With TM, we obtain for Ta₄InSe₄S₄(001) surface [F4̄3m, #216] (15.6 Å thin film) a work function of 4.67 eV.

Calculations on Ca₂YGa₆(101̄0) surface [P6/mmm, #191] (12.7 Å thin film) with r2SCAN meta-GGA yield a work function of 4.14 eV.

With r2SCAN meta-GGA, we obtain for La₅PtZn₄(110) surface [P4/mmm, #123] (10.4 Å thin film) a work function of 2.86 eV.

Calculations on Sc₄CSn₂(001) surface [I4/mmm, #139] (14.8 Å thin film) with DFT (PBEsol) yield a work function of 3.64 eV.

Calculations on the (11-20) surface of VO [R-3m] (5.3 Å film) with DFT (PBEsol) (remark: doubtful) yield a work function of 3.18 eV.

With DFT (PBEsol), we obtain for a (110)-oriented film of TaOsSb (thickness: approx. 13 Å, indexing: ordered cell, substitution: P for outermost Sb) a work function of 4.23 eV.

Calculations on Zr₂W₂C₃(112̄0) surface [R3̄m, #166] (7.8 Å thin film) with DFT (PBEsol) (remark: doubtful: the cells may differ in a second way, such as a distortion that only some of them made, so their differences needn't come from the stated change) yield a work function of 3.50 eV.

With r2SCAN meta-GGA, we obtain for Ni₃Fe(0001) surface [P6₃/mmc, #194] (8.0 Å thin film) a work function of 5.09 eV.

With r2SCAN meta-GGA, we obtain for MnPt₆Zn₅(010) surface [Cmmm, #65] (12.0 Å thin film) (remark: not the ground state) a work function of 4.71 eV.

With DFT (PBEsol), we obtain for the (110) surface of LaZn4 [Cmcm] (21.3 Å film) a work function of 3.64 eV.

Calculations on the (100) surface of Yb3Co [Pnma] (7.1 Å film) with r2SCAN meta-GGA yield a work function of 2.59 eV.

Calculations on the (100) surface of HfGe2BiO8 [I-4m2] (6.8 Å film) with r2SCAN meta-GGA (remark: doubtful) yield a work function of 6.96 eV.

With r2SCAN+SOC, we obtain for Rh₂In₂Sn(100) surface [P4/mbm, #127] (10.6 Å thin film) a work function of 4.47 eV.

With r2SCAN+rVV10, we obtain for K₂BF₆(010) surface [Cm, #8] (5.2 Å thin film) a work function of 6.99 eV.

Calculations on Ni₂MnGa(100) surface [I4/mmm, #139] (5.6 Å thin film) with DFT (PBEsol) yield a work function of 4.49 eV.

With HISS, we obtain for a (110)-oriented film of LaAgCu (thickness: approx. 8 Å, indexing: ordered cell, substitution: Lu for outermost La) a work function of 2.93 eV.

With r2SCAN+SOC, we obtain for Ca₅Pd₄Ag(101) surface [P4/mmm, #123] (3.4 Å thin film) a work function of 3.05 eV.

With DFT (PBEsol), we obtain for the point defect Sb(Se) (site 2 of 3) in a sheet of PtSSe (1/9 substitution) (remark: doubtful) a work function of 5.30 eV.

Calculations on a (100) film of Mg4PdAl (about 10 Å thick) with MS-B86bl yield a work function of 3.45 eV.

Calculations on SrPd₂InSi(100) surface [P4/nmm, #129] (8.7 Å thin film) with r2SCAN meta-GGA yield a work function of 3.60 eV.

Calculations on NiAuSn₂(100) surface [Pmmn, #59] (7.7 Å thin film) with DFT (PBEsol) yield a work function of 4.43 eV.

Calculations on NiAsO₄(100) surface [I4₁md, #109] (9.3 Å thin film) with r2SCAN+rVV10 yield a work function of 7.47 eV.

With DFT-LDA, we obtain for Nb₃Ge₂(100) surface [P4/mbm, #127] (13.6 Å thin film) a work function of 4.50 eV.

Calculations on Co₅Ga₆(001) surface [Immm, #71] (6.0 Å thin film) with SOGGA yield a work function of 4.75 eV.

With DFT (PBEsol), we obtain for the (100) surface of HfNiGe2 [Pmn21] (7.8 Å film) a work function of 4.25 eV.

Calculations on Sc₂Ru₃In(100) surface [Cmmm, #65] (6.6 Å thin film) with r2SCAN meta-GGA yield a work function of 4.36 eV.

With DFT (PBEsol), we obtain for W₂CoPt(100) surface [I4/mmm, #139] (9.4 Å thin film) a work function of 4.66 eV.

Calculations on a (100)-oriented film of ScAgGa (film thickness ca. 9 Å, Miller–Bravais indices {11-20} in the hexagonal parent, Au substitution at the outermost Ag positions) with r2SCAN meta-GGA yield a work function of 4.50 eV.

With HSE06 hybrid DFT, we obtain for MnFe₂Ni₃(100) surface [P4/nmm, #129] (3.5 Å thin film) (remark: doubtful) a work function of 4.30 eV.

Calculations on the (001) surface of NbGe [P213] (15.3 Å film) with OFR2 yield a work function of 4.07 eV.

Calculations on Au₂Sn(001) surface [I4/mmm, #139] (12.7 Å thin film) with DFT-LDA (remark: doubtful) yield a work function of 4.66 eV.

With HSE06 hybrid DFT, we obtain for a (100)-oriented film of Ca₂AlF₈ (thickness: approx. 13 Å, indexing: ordered cell, substitution: Sr for outermost Ca) a work function of 7.97 eV.